| Formula | Symmetry | Case | Theory | Remark | Result |
|---|---|---|---|---|---|
| ordered Mg₀.₁₂₅Zn₀.₈₇₅Se | #216 | substitutional Cd on the Mg site, an ordered alloy, with the pure elements as reservoirs | rev-vdW-DF2 with HSE06 band edges | not checked against measurements | formation energy with Fermi level in mid gap 1.51 eV; most stable charge with Fermi level in mid gap 0.00 e |
| reaction Mo(acac)3(g) + 3/4 (CH3)3CNH2(g) → Mo(s) + 3/4 CH3C(CH2)CH3(g) + 3/4 CH3CN(g) + 21/4 C2H4(g) + 3 CO2(g) | - | acac: acetylacetonate | RPBE//rev-vdW-DF2 | this method missed its lab check, putting depositions too far uphill | electronic reaction energy 3.35 eV; reaction free energy with each gas at 1 bar (200 °C) -3.21 eV; reaction free energy with each gas at 1 bar (300 °C) -4.45 eV; reaction free energy with each gas at 1 bar (400 °C) -5.68 eV |
| fluorinated monoclinic HfO2(-111), with 18.3 F per nm² | - | F atom (bonded to Hf of the surface) of reacted SF4 (split into F3S (with no bond to the surface) and F (on Hf)), coverage 0.76 per nm² | r2SCAN on r2SCAN+rVV10 geometries | the surface is metastable, as it has a lower form; other products may be lower | Bader charge of F (ground state) -0.69 e; Bader charge of F (with the core hole, counting its charge) 0.01 e; adsorbate's gain of Bader electrons with the core hole (which overstates the charge transfer) 0.21 |
| a-Si₃N₄ with F and NH after structural rearrangement | - | one impact of a neutral 35 eV Ar atom, incident along the normal, aimed at a point 0.1 Å from the highest Si atom, on a line that passes 0.69 Å from F 0.6 Å above the top and 0.10 Å from Si 0.8 Å below the top, slab at 0 K, depths below the host's highest atom, negative above it | r2SCAN molecular dynamics | the total energy wasn't well conserved; one trajectory, not a mean; a learned potential made the glass | kinetic energy of the projectile (at 33.1 fs) 7.22 eV; kinetic energy of the projectile (at 48.8 fs) 2.02 eV; kinetic energy of the projectile (at 84.1 fs) 3.24 eV; kinetic energy of the projectile (at 99.6 fs) 3.34 eV; kinetic energy of the projectile (at 115.3 fs) 3.46 eV; kinetic energy of the projectile (at 145.9 fs) 3.51 eV |
| rutile GeO2 | P42/mnm | Ru on Ge's site, charge +1, spin 3/2, about D2h symmetry, nucleus: Ge with 6 O at 1.87 to 1.95 Å, 3.48 Å from the atom with the most spin, mean of 4 alike | r2SCAN on HSE06 geometries | - | net spin on the atom (in its Voronoi cell) 0.002 electrons |
| beryllium | #194 | in tension along [2-1-10], other stresses relaxed | r²SCAN | not checked against measurements | engineering tensile strain at the peak stress 13.8 % |
| α-cristobalite SiO₂(101) surface with 4.9 single silanol groups per nm² | - | band of the Hf-O stretch of OH bonded to Hf (mixed with the motion of the slab's own bonds; the highest in wavenumber of 3 such; one mode per cell) at the reacting site before the step Hf-O-H* + GaMe3 → Hf-O-GaMe2* + CH4 (earlier: HfCl4 binds at O-H and loses Cl as HCl, then H2O replaces the grafted group's Cl with OH, releasing HCl (three times)), 1.6 nm² cell | rev-vdW-DF2 | - | mean length of the stretching bonds 1.925 Å |
| Si dangling bond (backed by two N and one O) with added S near the interface of SiO2 on Si3N4 | - | 0.7 Å into the amorphous Si3N4 from interface 2 | HSE06 | one site in one model | net spin moment (charge state -1) 0.00 μB; length of the S atom's shortest bond, to Si (charge state -1) 1.985 Å; intrinsic atomic orbital (IAO) charge of the S atom (charge state -1) -0.68 e |
| the aqueous equilibrium [ReO3(OH)(H2O)] + C2H2O4 ⇌ [ReO3(C2HO4)(H2O)2] | - | ligand, in any protonation state: oxalate | DLPNO-CCSD(T)/CBS//B3LYP-D4 plus ωB97M-V/SMD solvation with no outer waters | not checked against measurements, and ωB97M-V/SMD's mean absolute error on binding constants is 9.3 log units | log10 of the equilibrium constant at 25 °C -2.3 |
| uncovered (111) face of rhodium | - | band of the rock of CH3 bonded to two Rh (2 modes per cell) at the reacting site after the step OMe* → O* + CH3* (earlier: OMe is adsorbed alone), 1.0 nm² cell | PBEsol | such values missed their lab check in r2SCAN+rVV10; the product may have lower forms | harmonic wavenumber (intensity-weighted mean) 643 cm-1 |
| zinc-blende ZnSe | - | substitutional In on the Zn site, charge +1 | r²SCAN | - | distance from In to Se (the 4 nearest Se) 2.59 Å; stretching force constant between In and Se (the 4 nearest Se) 6.0 eV/Å² |
| amorphous InGaZnO_x (In/Ga/Zn molar ratio 3/1/2) | - | Zn atom (bonded to 6 O; to 5 O without the defect; 3.75 Å from the defect) at interstitial H (charge -1; as a hydroxyl; nearest metals Ga at 2.3 Å, In at 2.6 Å, In at 2.8 Å, In at 2.8 Å and Ga at 3.0 Å) | r²SCAN | not checked against measurements; a learned potential made the glass; it may ionize in a larger cell; metals trap two of the electrons, and in HSE06 such forms are almost never as stable as charge +1; without the cell's charged background, about 0.2 eV higher per unit of positive charge; with the core hole its sign may differ | initial-state Zn 1s binding-energy shift (relative to its element's mean in the defect-free film) -0.14 eV; initial-state Zn 1s binding-energy shift (relative to the same atom without the defect) 0.02 eV |
| clean (110) face of GaSb | - | neutral In atom on Ga's site, 1.58 nm² cell | r2SCAN+rVV10 | this method missed its lab check | segregation energy from the sixth atomic layer to the top atomic layer (negative if favourable) -0.19 eV; segregation energy from the sixth atomic layer to the second atomic layer (negative if favourable) -0.11 eV; segregation energy from the sixth atomic layer to the third atomic layer (negative if favourable) -0.01 eV; segregation energy from the sixth atomic layer to the fourth atomic layer (negative if favourable) 0.00 eV |
| single Al adatom at an Co-substituted B-type step of Al(111), with every second edge atom replaced by Co | - | - | PBEsol | the same calculation in r2SCAN+rVV10 missed its lab check on metal adatoms; the adatom is metastable, as it's lower once it enters or rearranges the surface; the adatom is partly embedded, or the surface buckles under it; the clean slab's structure differs between functionals; the added element's arrangement is assumed | adsorption energy at the step's foot, from the free atom (negative if bound) -3.988 eV |
| titanium monosilicide | #62 | vacancy-assisted Co migration, on Si's site, paired with a vacancy of Si, axes b < c < a | PBEsol on r2SCAN geometries | not checked against measurements; activation energies built on it missed their lab check | migration barrier (along [010]) 2.79 eV; upper bound on the migration barrier (in all three dimensions) 2.95 eV; top of the highest hop in which the guest moves (above the lowest guest-vacancy pair) 1.10 eV |
| bare tetragonal W2N(001), of the β-Mo2N type | - | ordered monolayer of the thiol C18H38S (R-SH → RS* + ½ H2, R = octadecyl), 3.64 molecules per nm², 2 per cell | rev-vdW-DF2 | this kind of calculation missed its lab check; such tilts were far too large | mean tilt of the tails from the surface normal 52 degrees |